amorphous Si3N4 with 4.3 NH2 and 4.3 NH per nm², bis(ethylcyclopentadienyl)ruthenium adsorbed on a full inhibitor layer of 2,2,6,6-tetramethyl-3,5-heptanedione (enol) (bound by Hthd + NH2* → C11H19O2* + NH3; 1.7 per nm²), less one molecule per cell,, 1.16 nm² cell by HSE06-D3(BJ)//r²SCAN+rVV10 (remark: not checked against measurements; crowded by its periodic images; one patch of a glass that a learned potential made; the reference layer relaxed to a lower form; the slab has a lower form) => molecular adsorption energy, E(surface + molecule) − E(surface) − E(molecule) -1.06 eV
clean W(110), tetrakis(dimethylamido)hafnium adsorbed on a full inhibitor layer of hexafluoroacetylacetone (enol) (bound by Hhfac → C5HO2F6* + ½ H2; 2.0 per nm²), lateral cell area: 1.48 nm² by rev-vdW-DF2//r²SCAN+rVV10 (remark: not checked against measurements) => molecular adsorption energy, E(surface + molecule) − E(surface) − E(molecule) -0.84 eV
clean Mo(110), bis(ethylbenzene)molybdenum adsorbed on a full inhibitor layer of butanal (bound by butanal → C4H7O* + ½ H2; 5.9 per nm²), less one molecule per cell,, lateral cell area: 1.54 nm² by r²SCAN+rVV10 (remark: not checked against measurements) => molecular adsorption energy, E(surface + molecule) − E(surface) − E(molecule) -0.68 eV
amorphous TiO2 surface with an OH density of 4.1 nm⁻², MoO2Cl2 adsorbed on a full inhibitor layer of acetic acid (bound by AcOH + OH* → C2H3O2* + H2O; 4.1 per nm²), less one molecule per cell,, lateral cell area: 1.46 nm² by r²SCAN+rVV10 (remark: not checked against measurements; one patch of a glass that a learned potential made) => molecular adsorption energy, E(surface + molecule) − E(surface) − E(molecule) -1.00 eV